Computed values

Formula & Symmetry & Case & Method & Remark & Result \\
\hline
Pb3SiO & Pm-3m & - & SCAN+rVV10 & - & volume 24.0 Å³ per atom \\
W2GaC & P63/mmc & - & HSE & - & elastic constant C33 345.8 GPa; elastic constant C44 144.4 GPa; Poisson's ratio (Hill average) 0.298; longitudinal speed of sound in a polycrystal 5.147 km/s; transverse speed of sound in a polycrystal 2.760 km/s; elastic Debye temperature 388.6 K \\
Fe$_3$Pt$_2$Pd$_3$ & P$\bar{4}$m2, no. 115 & (001)-plane biaxial strain: +4.5% & r²SCAN & - & net magnetic moment 1.41 μB per atom \\
tantalum ditelluride & R3m, no. 160 & 6 GPa & r2SCAN+D3(BJ)-ATM & - & density of states within about 0.2 eV of the Fermi level 0.784 states/eV per atom; mean Fermi velocity 3.021 10⁵ m/s \\
CoFe & Cmme & +3.38% shear strain between [010] and [100] & GGA-PBEsol & - & mean distance to the nearest neighbour 2.379 Å; shortest distance from Fe to its first shell of neighbours 2.379 Å; longest distance from Fe to its first shell of neighbours 2.455 Å \\
ordered LiBr$_{0.5}$I$_{0.5}$ & P4/mmm, no. 123 & - & r²SCAN & - & mean electron effective mass 0.36 electron masses \\
ordered Mg$_{0.5}$Zn$_{0.5}$PbSe$_2$ & I$\bar{4}$, no. 82 & - & DD-r2SCANH & - & calculated smallest direct gap 2.482 eV \\
Sn$_2$VSSe$_5$ & P3m1, no. 156 & - & r2SCAN+D3(BJ) & doubtful: the average over energy may be far from the value at the Fermi level itself, and can even change the other way & density of states within about 0.2 eV of the Fermi level 0.293 states/eV per atom \\
In2SnGeS4 & P2/m & - & HSE & - & calculated band gap 0.00 eV \\
Th3P4-type La$_3$Te$_4$ & - & +1% axial strain in the [110] direction & MACE-MPA-0 (machine-learned potential) & - & energy relative to the unstrained cell 0.440 meV/atom; uniaxial stress, positive in tension 0.425 GPa \\
hcp iron & P6$_3$/mmc, no. 194 & +2% axial strain in the [1$\bar{1}$00] direction & EAM (force field) & - & energy relative to the unstrained cell 0.705 meV/atom; uniaxial stress, positive in tension 1.088 GPa \\
Ta$_2$Mn$_3$Al & P4/mmm, no. 123 & - & GGA-PBEsol & - & lattice constant a 3.034 Å; lattice constant c 8.775 Å; density 11.38 g/cm³; mean distance to the nearest neighbour 2.585 Å; shortest distance from Ta to its first shell of neighbours 2.586 Å; longest distance from Ta to its first shell of neighbours 3.065 Å \\
Mn$_7$Ni & Pmmm, no. 47 & - & GGA-PBEsol & doubtful & longest distance from Ni to its first shell of neighbours 2.472 Å \\
rhombohedral Bi & R-3m & - & BEEF-vdW & doubtful: the k-mesh, or the interpolation on it, may be too coarse & density of states within about 0.2 eV of the Fermi level 0.108 states/eV per atom \\
ordered ZnSe$_{0.125}$Te$_{0.875}$ & Pmm2, no. 25 & [100]–[001] shear strain: +1.2% & BEEF-vdW & - & median energy of the optical transitions 4.461 eV \\
Ti$_3$Ni$_4$ & I4/mmm, no. 139 & cell parameters taken from Ti$_3$Pd$_4$ & r²SCAN & - & bulk modulus 16 GPa \\
YHf4Mn5 & P4/mmm & - & r²SCAN & - & calculated band gap 0.00 eV \\
CoAu$_2$In$_2$ & P3m1, no. 156 & - & r²SCAN & - & volume 19.2 Å³ per atom \\
Ca$_2$Fe$_2$N$_3$ & C2/m, no. 12 & -2.4% axial strain in the [010] direction & BLYP & - & calculated band gap 0.00 eV \\
ZrCo5 & F-43m & - & PBEsol+DMFT & - & largest lasting moment of a d shell in the paramagnet 1.533 μB; largest instantaneous moment of a d shell 1.829 μB \\
NbFe2Ni5 & I4/mmm & - & rev-vdW-DF2 & - & calculated band gap 0.00 eV \\
BaSiSb2O8 & C2/m & on the lattice of BaSiP2O8 & BEEF-vdW & - & mean electron effective mass 0.43 electron masses \\
LaNiO$_2$ & P4/mmm, no. 123 & 15 GPa & r2SCAN+SOC & - & net magnetic moment 0.23 μB per atom \\
MoCu & Pmma & - & HSE & doubtful: it includes the strain energy of another functional's geometry & formation energy 0.35 eV per atom \\